Calculated properties

formula  space group  theory  formation energy per atom [eV atom⁻¹]
RbAu (rubidium auride)  #194  r2SCAN meta-GGA  -0.2
MoHf15C16  #229  r2SCAN meta-GGA  -1.0
Sr2La5Th5O18I3  Cmcm  r2SCAN meta-GGA  -3.6
Al5Y2LaO12  #142  r2SCAN meta-GGA  -3.5
CuSrN  #123  r2SCAN+rVV10  -0.5
MoGa2O6  #136  r2SCAN+U  -2.0
MgZrRh2  Fm-3m  DFT (PBEsol)  -0.8
Hg2BF7  #166  HSE06+D3  -2.0
BeCu3Mg2  #194  DFT (PBEsol)  -0.1
La7ScTi8Sb8O48  P312  HSE06 hybrid DFT  -2.7
AlCaAs  #129  r2SCAN+rVV10  -0.8
Co7Fe  #225  r2SCAN meta-GGA  0.0